| Formula | Symmetry | System | Functional | Result |
|---|---|---|---|---|
| SiHCl | No. 62 | - | r²SCAN+rVV10 | density 1.66 g/cm³; cohesive energy 3.37 eV/atom |
| LiMgF<sub>3</sub> (lithium magnesium fluoride) | No. 33 | - | DFT-r2SCAN | energy above competing phases 36 meV/atom |
| intermetallic TiTaMo<sub>2</sub> | No. 225 | - | DFT-r2SCAN | formation energy -0.10 eV/atom |
| Th<sub>4</sub>GeAs<sub>3</sub> | No. 221 | - | DFT-r2SCAN | phonon-limited resistivity at 300 K 18.5 μΩ cm |
| rock-salt LuBi | - | - | DFT-r2SCAN | formation energy -0.91 eV/atom |
| LuMg<sub>4</sub>O<sub>4</sub>N | No. 139 | - | DFT-HSE06 | volume 10.5 Å³/atom |
| Dion–Jacobson layered perovskite CsBiNb2O7 | - | - | DFT-HSE06 | static dielectric constant 24.3 |
| intermetallic CaAu<sub>2</sub> | No. 139 | - | linear response in PBEsol | electron-phonon coupling λ 0.35 |
| LaGeBi | No. 63 | - | r²SCAN+rVV10 | net magnetic moment 0.00 μB/atom |
| Re3B2C | P3m1 | - | DFT-r2SCAN | net magnetic moment 0.00 μB/atom |
| Ca2YAgSe4 | Cmmm | - | r²SCAN+rVV10 | net magnetic moment 0.00 μB/atom |
| L21 ScAu<sub>2</sub>Al | - | - | DFT-r2SCAN | width of the hyperbolic range of photon energy 0.00 eV; chroma C* 16; lightness L* 80; redness a* 3; yellowness b* 16; least plasma energy over polarisations 6.25 eV |
| InTeBr | P21/c | - | r²SCAN+rVV10 | mean electron effective mass 0.63 m_e |
| intermetallic Th<sub>3</sub>Pd<sub>5</sub> | No. 189 | - | DFT-r2SCAN | formation energy -0.89 eV/atom |
| SnSe2 | P42/nmc | temperature: 300, bands: hse06, carriers: electrons, doping: 19 | strained cells' stresses (r²SCAN+rVV10) | longitudinal modulus, as AMSET was given it 45 GPa |
| Ag<sub>3</sub>TeI | No. 25 | - | r²SCAN+rVV10 | mean electron effective mass 0.12 m_e |